Simulation summary

## Ga2IrZr5 in I4/mmm, No. 139
r²SCAN+rVV10 results
calculated band gap: 0.00 eV